Relaxed structures from a DFT study of an adlayer of CH3C on Rh(100)

They can include metastable forms and reference structures, such as a clean host or a free molecule. Learned potentials proposed many of the starting structures, and made any amorphous part.

A slab (C2H3Rh80), relaxed in rev-vdW-DF2 with the first 48 atoms held:
85
Lattice="10.7803 0 0 0 10.7803 0 0 0 25" pbc="T T F"
Rh 0 0 6
Rh 2.695 0 6
Rh 5.39 0 6
Rh 8.085 0 6
Rh 0 2.695 6
Rh 2.695 2.695 6
Rh 5.39 2.695 6
Rh 8.085 2.695 6
Rh 0 5.39 6
Rh 2.695 5.39 6
Rh 5.39 5.39 6
Rh 8.085 5.39 6
Rh 0 8.085 6
Rh 2.695 8.085 6
Rh 5.39 8.085 6
Rh 8.085 8.085 6
Rh 1.347 1.347 7.906
Rh 4.043 1.347 7.906
Rh 6.738 1.347 7.906
Rh 9.433 1.347 7.906
Rh 1.347 4.043 7.906
Rh 4.043 4.043 7.906
Rh 6.738 4.043 7.906
Rh 9.433 4.043 7.906
Rh 1.347 6.738 7.906
Rh 4.043 6.738 7.906
Rh 6.738 6.738 7.906
Rh 9.433 6.738 7.906
Rh 1.347 9.433 7.906
Rh 4.043 9.433 7.906
Rh 6.738 9.433 7.906
Rh 9.433 9.433 7.906
Rh 0 0 9.811
Rh 2.695 0 9.811
Rh 5.39 0 9.811
Rh 8.085 0 9.811
Rh 0 2.695 9.811
Rh 2.695 2.695 9.811
Rh 5.39 2.695 9.811
Rh 8.085 2.695 9.811
Rh 0 5.39 9.811
Rh 2.695 5.39 9.811
Rh 5.39 5.39 9.811
Rh 8.085 5.39 9.811
Rh 0 8.085 9.811
Rh 2.695 8.085 9.811
Rh 5.39 8.085 9.811
Rh 8.085 8.085 9.811
Rh 1.351 1.344 11.724
Rh 6.734 1.344 11.724
Rh 9.433 1.343 11.73
Rh 4.043 1.35 11.738
Rh 1.351 4.043 11.73
Rh 4.042 4.043 11.747
Rh 6.733 4.043 11.731
Rh 9.432 4.043 11.694
Rh 1.352 6.742 11.724
Rh 4.043 6.735 11.738
Rh 6.734 6.741 11.724
Rh 9.433 6.742 11.731
Rh 1.345 9.433 11.738
Rh 4.043 9.433 11.73
Rh 6.74 9.433 11.738
Rh 9.433 9.433 11.747
Rh 0.003 0.012 13.553
Rh 2.692 0.003 13.554
Rh 5.393 0.003 13.554
Rh 8.082 0.011 13.553
Rh 2.683 2.692 13.553
Rh 5.401 2.691 13.553
Rh 8.107 2.717 13.61
Rh 10.757 2.718 13.611
Rh 2.683 5.394 13.553
Rh 5.401 5.394 13.553
Rh 8.107 5.367 13.611
Rh 10.756 5.366 13.611
Rh 0.004 8.074 13.553
Rh 2.692 8.082 13.554
Rh 5.393 8.082 13.554
Rh 8.082 8.074 13.553
C 9.434 4.044 14.591
C 9.423 4.038 16.106
H 8.769 3.239 16.493
H 10.436 3.871 16.509
H 9.054 4.998 16.503

A slab (C8H12Rh80), relaxed in rev-vdW-DF2 with the first 48 atoms held:
100
Lattice="10.7803 0 0 0 10.7803 0 0 0 25" pbc="T T F"
Rh 0 0 6
Rh 2.695 0 6
Rh 5.39 0 6
Rh 8.085 0 6
Rh 0 2.695 6
Rh 2.695 2.695 6
Rh 5.39 2.695 6
Rh 8.085 2.695 6
Rh 0 5.39 6
Rh 2.695 5.39 6
Rh 5.39 5.39 6
Rh 8.085 5.39 6
Rh 0 8.085 6
Rh 2.695 8.085 6
Rh 5.39 8.085 6
Rh 8.085 8.085 6
Rh 1.347 1.347 7.906
Rh 4.043 1.347 7.906
Rh 6.738 1.347 7.906
Rh 9.433 1.347 7.906
Rh 1.347 4.043 7.906
Rh 4.043 4.043 7.906
Rh 6.738 4.043 7.906
Rh 9.433 4.043 7.906
Rh 1.347 6.738 7.906
Rh 4.043 6.738 7.906
Rh 6.738 6.738 7.906
Rh 9.433 6.738 7.906
Rh 1.347 9.433 7.906
Rh 4.043 9.433 7.906
Rh 6.738 9.433 7.906
Rh 9.433 9.433 7.906
Rh 0 0 9.811
Rh 2.695 0 9.811
Rh 5.39 0 9.811
Rh 8.085 0 9.811
Rh 0 2.695 9.811
Rh 2.695 2.695 9.811
Rh 5.39 2.695 9.811
Rh 8.085 2.695 9.811
Rh 0 5.39 9.811
Rh 2.695 5.39 9.811
Rh 5.39 5.39 9.811
Rh 8.085 5.39 9.811
Rh 0 8.085 9.811
Rh 2.695 8.085 9.811
Rh 5.39 8.085 9.811
Rh 8.085 8.085 9.811
Rh 1.348 1.347 11.742
Rh 4.043 1.336 11.724
Rh 6.738 1.347 11.742
Rh 9.433 1.336 11.724
Rh 1.348 4.046 11.685
Rh 4.043 4.04 11.725
Rh 6.738 4.046 11.685
Rh 9.433 4.04 11.725
Rh 1.348 6.74 11.725
Rh 4.043 6.734 11.685
Rh 6.738 6.74 11.725
Rh 9.433 6.735 11.685
Rh 1.347 9.444 11.724
Rh 4.043 9.433 11.742
Rh 6.738 9.444 11.724
Rh 9.433 9.434 11.742
Rh 0 0 13.545
Rh 2.695 0 13.545
Rh 5.39 0 13.545
Rh 8.085 0 13.545
Rh 0.021 2.735 13.595
Rh 2.675 2.735 13.595
Rh 5.411 2.735 13.595
Rh 8.065 2.735 13.595
Rh 2.716 8.046 13.595
Rh 5.37 8.046 13.595
Rh 8.106 8.046 13.595
Rh 10.76 8.046 13.595
Rh 0 5.39 13.689
Rh 2.695 5.39 13.689
Rh 5.39 5.39 13.689
Rh 8.085 5.39 13.689
C 1.347 4.037 14.602
C 6.738 4.037 14.602
C 4.043 6.744 14.602
C 9.433 6.744 14.602
C 1.348 3.976 16.12
C 6.738 3.976 16.12
C 4.042 6.804 16.12
C 9.433 6.804 16.12
H 0.456 3.444 16.493
H 2.237 3.439 16.493
H 7.624 3.433 16.493
H 5.843 3.451 16.494
H 3.15 7.336 16.493
H 4.931 7.34 16.494
H 8.536 7.327 16.494
H 10.317 7.35 16.492
H 1.35 4.987 16.56
H 6.749 4.988 16.56
H 4.045 5.792 16.56
H 9.447 5.793 16.56

A slab (C8H12Rh80), relaxed in rev-vdW-DF2 with the first 48 atoms held:
100
Lattice="10.7803 0 0 0 10.7803 0 0 0 25" pbc="T T F"
Rh 0 0 6
Rh 2.695 0 6
Rh 5.39 0 6
Rh 8.085 0 6
Rh 0 2.695 6
Rh 2.695 2.695 6
Rh 5.39 2.695 6
Rh 8.085 2.695 6
Rh 0 5.39 6
Rh 2.695 5.39 6
Rh 5.39 5.39 6
Rh 8.085 5.39 6
Rh 0 8.085 6
Rh 2.695 8.085 6
Rh 5.39 8.085 6
Rh 8.085 8.085 6
Rh 1.347 1.347 7.906
Rh 4.043 1.347 7.906
Rh 6.738 1.347 7.906
Rh 9.433 1.347 7.906
Rh 1.347 4.043 7.906
Rh 4.043 4.043 7.906
Rh 6.738 4.043 7.906
Rh 9.433 4.043 7.906
Rh 1.347 6.738 7.906
Rh 4.043 6.738 7.906
Rh 6.738 6.738 7.906
Rh 9.433 6.738 7.906
Rh 1.347 9.433 7.906
Rh 4.043 9.433 7.906
Rh 6.738 9.433 7.906
Rh 9.433 9.433 7.906
Rh 0 0 9.811
Rh 2.695 0 9.811
Rh 5.39 0 9.811
Rh 8.085 0 9.811
Rh 0 2.695 9.811
Rh 2.695 2.695 9.811
Rh 5.39 2.695 9.811
Rh 8.085 2.695 9.811
Rh 0 5.39 9.811
Rh 2.695 5.39 9.811
Rh 5.39 5.39 9.811
Rh 8.085 5.39 9.811
Rh 0 8.085 9.811
Rh 2.695 8.085 9.811
Rh 5.39 8.085 9.811
Rh 8.085 8.085 9.811
Rh 1.355 1.339 11.734
Rh 4.042 1.347 11.73
Rh 9.433 1.347 11.678
Rh 6.729 1.355 11.734
Rh 1.347 4.043 11.678
Rh 4.05 4.034 11.734
Rh 6.737 4.042 11.73
Rh 9.424 4.05 11.734
Rh 1.339 6.745 11.734
Rh 4.043 6.738 11.678
Rh 6.745 6.729 11.734
Rh 9.432 6.737 11.73
Rh 1.347 9.432 11.73
Rh 4.034 9.44 11.734
Rh 6.738 9.433 11.678
Rh 9.44 9.424 11.734
Rh 2.695 0 13.543
Rh 5.39 2.695 13.543
Rh 8.085 5.39 13.543
Rh 0 8.085 13.543
Rh 10.74 0.036 13.604
Rh 2.655 2.731 13.604
Rh 8.122 2.655 13.604
Rh 0.036 5.35 13.604
Rh 5.35 5.426 13.604
Rh 2.731 8.045 13.604
Rh 8.045 8.121 13.604
Rh 5.426 10.74 13.604
Rh 10.777 2.692 13.669
Rh 2.692 5.387 13.669
Rh 5.387 8.082 13.669
Rh 8.082 10.777 13.669
C 9.433 1.347 14.599
C 1.347 4.043 14.599
C 4.042 6.737 14.599
C 6.737 9.433 14.599
C 9.436 1.351 16.119
C 1.35 4.048 16.119
C 4.046 6.741 16.119
C 6.742 9.435 16.119
H 8.713 0.626 16.523
H 10.432 1.083 16.512
H 9.165 2.346 16.51
H 0.623 3.326 16.523
H 2.344 3.775 16.512
H 1.083 5.044 16.51
H 3.317 6.022 16.523
H 5.04 6.466 16.511
H 3.782 7.739 16.511
H 6.016 8.713 16.523
H 7.737 9.161 16.509
H 6.477 10.431 16.512

A slab (C8H12Rh80), relaxed in rev-vdW-DF2 with the first 48 atoms held:
100
Lattice="10.7803 0 0 0 10.7803 0 0 0 25" pbc="T T F"
Rh 0 0 6
Rh 2.695 0 6
Rh 5.39 0 6
Rh 8.085 0 6
Rh 0 2.695 6
Rh 2.695 2.695 6
Rh 5.39 2.695 6
Rh 8.085 2.695 6
Rh 0 5.39 6
Rh 2.695 5.39 6
Rh 5.39 5.39 6
Rh 8.085 5.39 6
Rh 0 8.085 6
Rh 2.695 8.085 6
Rh 5.39 8.085 6
Rh 8.085 8.085 6
Rh 1.347 1.347 7.906
Rh 4.043 1.347 7.906
Rh 6.738 1.347 7.906
Rh 9.433 1.347 7.906
Rh 1.347 4.043 7.906
Rh 4.043 4.043 7.906
Rh 6.738 4.043 7.906
Rh 9.433 4.043 7.906
Rh 1.347 6.738 7.906
Rh 4.043 6.738 7.906
Rh 6.738 6.738 7.906
Rh 9.433 6.738 7.906
Rh 1.347 9.433 7.906
Rh 4.043 9.433 7.906
Rh 6.738 9.433 7.906
Rh 9.433 9.433 7.906
Rh 0 0 9.811
Rh 2.695 0 9.811
Rh 5.39 0 9.811
Rh 8.085 0 9.811
Rh 0 2.695 9.811
Rh 2.695 2.695 9.811
Rh 5.39 2.695 9.811
Rh 8.085 2.695 9.811
Rh 0 5.39 9.811
Rh 2.695 5.39 9.811
Rh 5.39 5.39 9.811
Rh 8.085 5.39 9.811
Rh 0 8.085 9.811
Rh 2.695 8.085 9.811
Rh 5.39 8.085 9.811
Rh 8.085 8.085 9.811
Rh 1.337 1.348 11.729
Rh 4.041 1.348 11.681
Rh 6.745 1.347 11.741
Rh 9.422 1.347 11.736
Rh 1.348 4.043 11.683
Rh 6.738 4.043 11.717
Rh 9.431 4.034 11.732
Rh 4.045 4.051 11.733
Rh 1.358 6.738 11.729
Rh 4.053 6.737 11.736
Rh 6.73 6.738 11.741
Rh 9.434 6.738 11.681
Rh 1.347 9.433 11.683
Rh 4.045 9.424 11.732
Rh 6.737 9.433 11.717
Rh 9.431 9.441 11.733
Rh 8.087 2.701 13.542
Rh 5.388 5.383 13.541
Rh 5.388 8.091 13.542
Rh 8.087 10.774 13.541
Rh 5.358 0.018 13.597
Rh 0.044 2.739 13.604
Rh 5.358 2.675 13.598
Rh 2.653 5.346 13.603
Rh 8.117 5.408 13.597
Rh 2.651 8.129 13.604
Rh 8.117 8.065 13.597
Rh 0.042 10.736 13.603
Rh 2.7 0.012 13.679
Rh 2.701 2.68 13.682
Rh 10.775 5.402 13.68
Rh 10.774 8.07 13.683
C 4.055 1.347 14.597
C 1.343 4.042 14.605
C 9.42 6.737 14.597
C 1.352 9.433 14.605
C 4.137 1.338 16.114
C 1.342 4.057 16.125
C 9.338 6.728 16.114
C 1.356 9.449 16.125
H 4.79 0.522 16.469
H 4.55 2.288 16.494
H 1.821 3.152 16.534
H 0.314 4.1 16.521
H 1.896 4.931 16.51
H 8.687 5.91 16.469
H 8.921 7.677 16.493
H 0.84 8.566 16.536
H 2.386 9.449 16.519
H 0.84 10.347 16.51
H 3.141 1.192 16.567
H 10.334 6.586 16.567

A slab (C8H12Rh80), relaxed in rev-vdW-DF2 with the first 48 atoms held:
100
Lattice="10.7803 0 0 0 10.7803 0 0 0 25" pbc="T T F"
Rh 0 0 6
Rh 2.695 0 6
Rh 5.39 0 6
Rh 8.085 0 6
Rh 0 2.695 6
Rh 2.695 2.695 6
Rh 5.39 2.695 6
Rh 8.085 2.695 6
Rh 0 5.39 6
Rh 2.695 5.39 6
Rh 5.39 5.39 6
Rh 8.085 5.39 6
Rh 0 8.085 6
Rh 2.695 8.085 6
Rh 5.39 8.085 6
Rh 8.085 8.085 6
Rh 1.347 1.347 7.906
Rh 4.043 1.347 7.906
Rh 6.738 1.347 7.906
Rh 9.433 1.347 7.906
Rh 1.347 4.043 7.906
Rh 4.043 4.043 7.906
Rh 6.738 4.043 7.906
Rh 9.433 4.043 7.906
Rh 1.347 6.738 7.906
Rh 4.043 6.738 7.906
Rh 6.738 6.738 7.906
Rh 9.433 6.738 7.906
Rh 1.347 9.433 7.906
Rh 4.043 9.433 7.906
Rh 6.738 9.433 7.906
Rh 9.433 9.433 7.906
Rh 0 0 9.811
Rh 2.695 0 9.811
Rh 5.39 0 9.811
Rh 8.085 0 9.811
Rh 0 2.695 9.811
Rh 2.695 2.695 9.811
Rh 5.39 2.695 9.811
Rh 8.085 2.695 9.811
Rh 0 5.39 9.811
Rh 2.695 5.39 9.811
Rh 5.39 5.39 9.811
Rh 8.085 5.39 9.811
Rh 0 8.085 9.811
Rh 2.695 8.085 9.811
Rh 5.39 8.085 9.811
Rh 8.085 8.085 9.811
Rh 1.355 1.339 11.734
Rh 4.041 1.348 11.73
Rh 9.433 1.348 11.678
Rh 6.729 1.355 11.734
Rh 1.348 4.043 11.678
Rh 4.051 4.034 11.734
Rh 6.738 4.041 11.73
Rh 9.424 4.051 11.734
Rh 1.339 6.745 11.734
Rh 4.042 6.738 11.678
Rh 6.745 6.729 11.734
Rh 9.431 6.738 11.73
Rh 1.348 9.431 11.73
Rh 4.034 9.441 11.734
Rh 6.738 9.433 11.678
Rh 9.441 9.424 11.734
Rh 2.695 0 13.543
Rh 5.39 2.695 13.543
Rh 8.085 5.39 13.543
Rh 0 8.085 13.543
Rh 10.741 0.037 13.603
Rh 2.655 2.732 13.604
Rh 8.122 2.655 13.604
Rh 0.037 5.351 13.603
Rh 5.351 5.427 13.603
Rh 2.732 8.045 13.604
Rh 8.046 8.122 13.604
Rh 5.427 10.741 13.603
Rh 10.778 2.693 13.669
Rh 2.693 5.388 13.67
Rh 5.388 8.083 13.669
Rh 8.083 10.778 13.669
C 9.437 1.344 14.599
C 1.343 4.047 14.599
C 4.047 6.734 14.599
C 6.733 9.437 14.6
C 9.443 1.347 16.119
C 1.344 4.056 16.119
C 4.056 6.734 16.119
C 6.731 9.447 16.119
H 8.874 0.495 16.524
H 10.472 1.27 16.509
H 8.991 2.272 16.514
H 0.489 3.491 16.523
H 2.268 3.601 16.516
H 1.269 5.086 16.507
H 3.486 5.883 16.523
H 5.085 6.655 16.508
H 3.604 7.66 16.515
H 5.875 8.883 16.522
H 7.654 8.99 16.517
H 6.658 10.477 16.507

A slab (C12H18Rh80), relaxed in rev-vdW-DF2 with the first 48 atoms held:
110
Lattice="10.7803 0 0 0 10.7803 0 0 0 25" pbc="T T F"
Rh 0 0 6
Rh 2.695 0 6
Rh 5.39 0 6
Rh 8.085 0 6
Rh 0 2.695 6
Rh 2.695 2.695 6
Rh 5.39 2.695 6
Rh 8.085 2.695 6
Rh 0 5.39 6
Rh 2.695 5.39 6
Rh 5.39 5.39 6
Rh 8.085 5.39 6
Rh 0 8.085 6
Rh 2.695 8.085 6
Rh 5.39 8.085 6
Rh 8.085 8.085 6
Rh 1.347 1.347 7.906
Rh 4.043 1.347 7.906
Rh 6.738 1.347 7.906
Rh 9.433 1.347 7.906
Rh 1.347 4.043 7.906
Rh 4.043 4.043 7.906
Rh 6.738 4.043 7.906
Rh 9.433 4.043 7.906
Rh 1.347 6.738 7.906
Rh 4.043 6.738 7.906
Rh 6.738 6.738 7.906
Rh 9.433 6.738 7.906
Rh 1.347 9.433 7.906
Rh 4.043 9.433 7.906
Rh 6.738 9.433 7.906
Rh 9.433 9.433 7.906
Rh 0 0 9.811
Rh 2.695 0 9.811
Rh 5.39 0 9.811
Rh 8.085 0 9.811
Rh 0 2.695 9.811
Rh 2.695 2.695 9.811
Rh 5.39 2.695 9.811
Rh 8.085 2.695 9.811
Rh 0 5.39 9.811
Rh 2.695 5.39 9.811
Rh 5.39 5.39 9.811
Rh 8.085 5.39 9.811
Rh 0 8.085 9.811
Rh 2.695 8.085 9.811
Rh 5.39 8.085 9.811
Rh 8.085 8.085 9.811
Rh 1.351 1.341 11.735
Rh 4.043 1.348 11.68
Rh 9.433 1.349 11.676
Rh 6.735 1.351 11.724
Rh 1.348 4.041 11.676
Rh 4.046 4.04 11.724
Rh 6.737 4.043 11.679
Rh 9.43 4.049 11.735
Rh 1.341 6.744 11.741
Rh 4.044 6.738 11.676
Rh 6.745 6.734 11.735
Rh 9.436 6.741 11.722
Rh 1.344 9.43 11.723
Rh 4.036 9.436 11.735
Rh 6.736 9.433 11.675
Rh 9.439 9.427 11.741
Rh 0 8.085 13.536
Rh 2.741 0.046 13.593
Rh 10.742 0.037 13.594
Rh 8.04 5.345 13.591
Rh 0.039 5.354 13.593
Rh 2.732 8.047 13.594
Rh 8.049 8.124 13.593
Rh 5.405 0 13.674
Rh 8.076 0.01 13.666
Rh 0 2.695 13.665
Rh 2.695 2.71 13.674
Rh 5.39 2.696 13.679
Rh 8.086 2.682 13.673
Rh 2.705 5.381 13.666
Rh 5.377 5.391 13.674
Rh 5.391 8.086 13.664
C 9.432 1.348 14.599
C 4.045 1.351 14.607
C 1.345 4.041 14.599
C 6.736 4.039 14.606
C 4.044 6.739 14.599
C 6.737 9.429 14.599
C 4.019 1.328 16.127
C 9.472 1.333 16.119
C 1.296 4.054 16.119
C 6.765 4.065 16.126
C 4.028 6.786 16.119
C 6.751 9.375 16.119
H 3.267 0.609 16.498
H 10.164 0.557 16.49
H 5 1.032 16.538
H 8.475 1.124 16.542
H 3.769 2.321 16.537
H 9.8 2.306 16.521
H 1.194 3.034 16.524
H 6.993 3.068 16.539
H 5.794 4.384 16.54
H 2.214 4.491 16.547
H 0.444 4.655 16.482
H 7.535 4.767 16.493
H 3.782 5.8 16.547
H 5.011 7.084 16.52
H 3.276 7.507 16.485
H 7.326 8.503 16.478
H 5.728 9.301 16.525
H 7.217 10.277 16.548

A slab (C12H18Rh80), relaxed in rev-vdW-DF2 with the first 48 atoms held:
110
Lattice="10.7803 0 0 0 10.7803 0 0 0 25" pbc="T T F"
Rh 0 0 6
Rh 2.695 0 6
Rh 5.39 0 6
Rh 8.085 0 6
Rh 0 2.695 6
Rh 2.695 2.695 6
Rh 5.39 2.695 6
Rh 8.085 2.695 6
Rh 0 5.39 6
Rh 2.695 5.39 6
Rh 5.39 5.39 6
Rh 8.085 5.39 6
Rh 0 8.085 6
Rh 2.695 8.085 6
Rh 5.39 8.085 6
Rh 8.085 8.085 6
Rh 1.347 1.347 7.906
Rh 4.043 1.347 7.906
Rh 6.738 1.347 7.906
Rh 9.433 1.347 7.906
Rh 1.347 4.043 7.906
Rh 4.043 4.043 7.906
Rh 6.738 4.043 7.906
Rh 9.433 4.043 7.906
Rh 1.347 6.738 7.906
Rh 4.043 6.738 7.906
Rh 6.738 6.738 7.906
Rh 9.433 6.738 7.906
Rh 1.347 9.433 7.906
Rh 4.043 9.433 7.906
Rh 6.738 9.433 7.906
Rh 9.433 9.433 7.906
Rh 0 0 9.811
Rh 2.695 0 9.811
Rh 5.39 0 9.811
Rh 8.085 0 9.811
Rh 0 2.695 9.811
Rh 2.695 2.695 9.811
Rh 5.39 2.695 9.811
Rh 8.085 2.695 9.811
Rh 0 5.39 9.811
Rh 2.695 5.39 9.811
Rh 5.39 5.39 9.811
Rh 8.085 5.39 9.811
Rh 0 8.085 9.811
Rh 2.695 8.085 9.811
Rh 5.39 8.085 9.811
Rh 8.085 8.085 9.811
Rh 1.357 1.347 11.736
Rh 4.041 1.345 11.717
Rh 6.728 1.347 11.735
Rh 9.433 1.348 11.672
Rh 1.349 4.044 11.679
Rh 4.042 4.033 11.735
Rh 6.737 4.043 11.679
Rh 9.432 4.052 11.736
Rh 1.337 6.737 11.735
Rh 4.043 6.738 11.673
Rh 6.747 6.737 11.736
Rh 9.431 6.736 11.717
Rh 1.347 9.433 11.679
Rh 4.042 9.443 11.736
Rh 6.739 9.434 11.679
Rh 9.432 9.423 11.735
Rh 2.655 2.734 13.597
Rh 5.429 2.734 13.595
Rh 0.039 5.35 13.597
Rh 8.044 5.35 13.598
Rh 0.039 8.124 13.595
Rh 8.045 8.124 13.597
Rh 2.654 10.74 13.598
Rh 5.43 10.74 13.597
Rh 8.095 0.01 13.667
Rh 10.768 0.009 13.667
Rh 8.095 2.683 13.665
Rh 10.768 2.683 13.665
Rh 2.705 5.4 13.667
Rh 5.378 5.4 13.667
Rh 2.704 8.073 13.665
Rh 5.378 8.073 13.665
C 9.436 1.353 14.607
C 1.351 4.043 14.598
C 6.73 4.035 14.598
C 4.046 6.744 14.607
C 1.34 9.425 14.598
C 6.741 9.433 14.598
C 9.448 1.374 16.129
C 1.359 4.049 16.118
C 6.727 4.026 16.119
C 4.057 6.765 16.129
C 1.336 9.417 16.119
C 6.749 9.439 16.118
H 8.698 0.682 16.546
H 10.434 1.078 16.523
H 9.224 2.383 16.513
H 6.98 3.027 16.512
H 0.691 3.274 16.527
H 2.373 3.852 16.509
H 5.733 4.292 16.516
H 7.46 4.747 16.52
H 1.02 5.024 16.511
H 3.302 6.078 16.547
H 5.042 6.464 16.523
H 3.838 7.776 16.512
H 1.597 8.421 16.512
H 6.077 8.668 16.528
H 7.762 9.237 16.509
H 0.34 9.675 16.515
H 2.063 10.144 16.52
H 6.416 10.416 16.512

A slab (C12H18Rh80), relaxed in rev-vdW-DF2 with the first 48 atoms held:
110
Lattice="10.7803 0 0 0 10.7803 0 0 0 25" pbc="T T F"
Rh 0 0 6
Rh 2.695 0 6
Rh 5.39 0 6
Rh 8.085 0 6
Rh 0 2.695 6
Rh 2.695 2.695 6
Rh 5.39 2.695 6
Rh 8.085 2.695 6
Rh 0 5.39 6
Rh 2.695 5.39 6
Rh 5.39 5.39 6
Rh 8.085 5.39 6
Rh 0 8.085 6
Rh 2.695 8.085 6
Rh 5.39 8.085 6
Rh 8.085 8.085 6
Rh 1.347 1.347 7.906
Rh 4.043 1.347 7.906
Rh 6.738 1.347 7.906
Rh 9.433 1.347 7.906
Rh 1.347 4.043 7.906
Rh 4.043 4.043 7.906
Rh 6.738 4.043 7.906
Rh 9.433 4.043 7.906
Rh 1.347 6.738 7.906
Rh 4.043 6.738 7.906
Rh 6.738 6.738 7.906
Rh 9.433 6.738 7.906
Rh 1.347 9.433 7.906
Rh 4.043 9.433 7.906
Rh 6.738 9.433 7.906
Rh 9.433 9.433 7.906
Rh 0 0 9.811
Rh 2.695 0 9.811
Rh 5.39 0 9.811
Rh 8.085 0 9.811
Rh 0 2.695 9.811
Rh 2.695 2.695 9.811
Rh 5.39 2.695 9.811
Rh 8.085 2.695 9.811
Rh 0 5.39 9.811
Rh 2.695 5.39 9.811
Rh 5.39 5.39 9.811
Rh 8.085 5.39 9.811
Rh 0 8.085 9.811
Rh 2.695 8.085 9.811
Rh 5.39 8.085 9.811
Rh 8.085 8.085 9.811
Rh 4.043 1.349 11.676
Rh 6.741 1.341 11.735
Rh 9.433 1.348 11.68
Rh 1.344 1.351 11.724
Rh 1.347 4.042 11.679
Rh 4.039 4.049 11.735
Rh 6.738 4.04 11.676
Rh 9.436 4.04 11.724
Rh 1.354 6.734 11.735
Rh 4.046 6.741 11.722
Rh 6.732 6.744 11.741
Rh 9.434 6.737 11.676
Rh 1.345 9.433 11.676
Rh 4.049 9.427 11.741
Rh 6.734 9.43 11.723
Rh 9.426 9.436 11.735
Rh 5.39 8.085 13.536
Rh 5.352 0.037 13.594
Rh 8.131 0.046 13.593
Rh 2.649 5.344 13.592
Rh 5.429 5.354 13.593
Rh 8.122 8.047 13.594
Rh 2.659 8.124 13.593
Rh 0.015 0 13.675
Rh 2.686 0.01 13.666
Rh 0 2.696 13.679
Rh 2.696 2.682 13.673
Rh 5.391 2.695 13.664
Rh 8.085 2.71 13.675
Rh 8.095 5.381 13.666
Rh 10.767 5.391 13.674
Rh 0 8.086 13.664
C 4.042 1.349 14.6
C 9.436 1.351 14.607
C 1.345 4.04 14.607
C 6.735 4.042 14.6
C 9.434 6.737 14.6
C 1.347 9.429 14.6
C 4.083 1.334 16.12
C 9.412 1.327 16.127
C 1.373 4.066 16.127
C 6.683 4.056 16.119
C 9.417 6.781 16.119
C 1.361 9.377 16.119
H 4.772 0.555 16.49
H 8.678 0.589 16.498
H 3.086 1.13 16.545
H 10.4 1.057 16.538
H 4.418 2.305 16.521
H 9.137 2.313 16.538
H 6.609 3.033 16.526
H 1.631 3.076 16.539
H 0.391 4.354 16.54
H 7.586 4.521 16.549
H 5.812 4.632 16.48
H 2.12 4.79 16.496
H 9.214 5.784 16.546
H 10.387 7.118 16.521
H 8.636 7.468 16.488
H 1.923 8.497 16.479
H 0.338 9.318 16.526
H 1.84 10.272 16.549

A slab (C12H18Rh80), relaxed in rev-vdW-DF2 with the first 48 atoms held:
110
Lattice="10.7803 0 0 0 10.7803 0 0 0 25" pbc="T T F"
Rh 0 0 6
Rh 2.695 0 6
Rh 5.39 0 6
Rh 8.085 0 6
Rh 0 2.695 6
Rh 2.695 2.695 6
Rh 5.39 2.695 6
Rh 8.085 2.695 6
Rh 0 5.39 6
Rh 2.695 5.39 6
Rh 5.39 5.39 6
Rh 8.085 5.39 6
Rh 0 8.085 6
Rh 2.695 8.085 6
Rh 5.39 8.085 6
Rh 8.085 8.085 6
Rh 1.347 1.347 7.906
Rh 4.043 1.347 7.906
Rh 6.738 1.347 7.906
Rh 9.433 1.347 7.906
Rh 1.347 4.043 7.906
Rh 4.043 4.043 7.906
Rh 6.738 4.043 7.906
Rh 9.433 4.043 7.906
Rh 1.347 6.738 7.906
Rh 4.043 6.738 7.906
Rh 6.738 6.738 7.906
Rh 9.433 6.738 7.906
Rh 1.347 9.433 7.906
Rh 4.043 9.433 7.906
Rh 6.738 9.433 7.906
Rh 9.433 9.433 7.906
Rh 0 0 9.811
Rh 2.695 0 9.811
Rh 5.39 0 9.811
Rh 8.085 0 9.811
Rh 0 2.695 9.811
Rh 2.695 2.695 9.811
Rh 5.39 2.695 9.811
Rh 8.085 2.695 9.811
Rh 0 5.39 9.811
Rh 2.695 5.39 9.811
Rh 5.39 5.39 9.811
Rh 8.085 5.39 9.811
Rh 0 8.085 9.811
Rh 2.695 8.085 9.811
Rh 5.39 8.085 9.811
Rh 8.085 8.085 9.811
Rh 1.347 1.347 11.727
Rh 4.043 1.347 11.678
Rh 6.737 1.347 11.727
Rh 9.433 1.348 11.678
Rh 1.346 4.045 11.683
Rh 4.043 4.043 11.731
Rh 6.738 4.045 11.683
Rh 9.433 4.042 11.733
Rh 1.348 6.738 11.745
Rh 4.043 6.738 11.704
Rh 6.738 6.738 11.745
Rh 9.433 6.738 11.704
Rh 1.348 9.431 11.683
Rh 4.043 9.434 11.733
Rh 6.737 9.43 11.683
Rh 9.433 9.433 11.731
Rh 0.018 5.352 13.588
Rh 2.678 5.353 13.587
Rh 5.407 5.352 13.587
Rh 8.067 5.352 13.588
Rh 0.017 8.123 13.587
Rh 2.677 8.123 13.588
Rh 5.409 8.123 13.588
Rh 8.068 8.123 13.586
Rh 0 0.01 13.676
Rh 2.694 0.009 13.679
Rh 5.391 0.009 13.679
Rh 8.085 0.01 13.675
Rh 0.001 2.686 13.679
Rh 2.695 2.685 13.675
Rh 5.39 2.685 13.676
Rh 8.085 2.686 13.679
C 9.431 1.339 14.613
C 4.04 1.356 14.613
C 1.348 4.052 14.592
C 6.738 4.052 14.592
C 1.348 9.423 14.592
C 6.739 9.423 14.592
C 9.425 1.315 16.135
C 4.035 1.379 16.135
C 1.361 4.131 16.11
C 6.729 4.131 16.11
C 1.339 9.344 16.11
C 6.752 9.344 16.11
H 9.483 0.282 16.516
H 4.886 0.809 16.546
H 3.111 0.932 16.537
H 8.505 1.772 16.538
H 10.282 1.876 16.547
H 4.104 2.412 16.516
H 0.413 4.548 16.494
H 7.675 4.555 16.491
H 2.181 4.781 16.465
H 5.906 4.775 16.466
H 0.521 8.694 16.466
H 7.582 8.709 16.465
H 2.288 8.928 16.491
H 5.811 8.911 16.493
H 1.504 3.135 16.564
H 6.595 3.134 16.564
H 1.198 10.34 16.564
H 6.878 10.343 16.563
